We ran rev-vdW-DF2 on the band of the antisymmetric Si-O stretch of O bonded to C and Si (mixed with the skeletal bend at Si bonded to C and three O; 2 modes per cell) at the reacting site after the step O-H* + Si(nPr)(OMe)3 → O-Si(nPr)(OMe)2* + MeOH on α-cristobalite SiO$_2$(101) surface with 4.9 single silanol groups per nm² (A$_{cell}$ = 1.6 nm²) (remark: the product may have lower forms) and found that its mean length of the stretching bonds is 1.657 Å.